{"compound": "Cd₆S₅Se", "space_group": "P3m1", "method": "B3LYP", "theoretical E_gap [eV]": 2.1}
{"compound": "ordered Zr₀.₅Ti₀.₅O₂", "space_group": "C2/m", "system": "-1% (001) biaxial strain", "method": "PBE", "me* [m₀]": 0.79}
{"compound": "HfPtS₂Se₂", "space_group": "Pm", "method": "PET-OMat-S+D3(BJ) (machine-learned potential)", "bulk modulus [GPa]": 42}
{"compound": "CoSi (cobalt monosilicide)", "space_group": "Fm3̄m", "method": "revPBE", "density of states N(E) averaged over approximately EF ± 0.2 eV [states/eV per atom]": 0.713}
{"compound": "SnSi₅Ge₆", "space_group": "P4̄m2", "method": "PBE", "remark": "doubtful: it includes the strain energy of another functional's geometry", "formation energy per atom [eV per atom]": 0.1}
{"compound": "CuPt-ordered GaAlAs2", "space_group": "R3m", "method": "GW (G0W0@PBE)", "theoretical E_gap [eV]": 1.5}
{"compound": "ordered Sn₀.₃Ge₀.₄Si₀.₃", "space_group": "Cm", "system": "-2% (001) biaxial strain", "method": "GFN1-xTB (tight binding)", "cell volume per atom [Å³ per atom]": 25}
{"compound": "Ca₃VO₄", "space_group": "Pm3̄m", "method": "PW91+U", "highest spin moment of any atom [μ_B]": 2.658}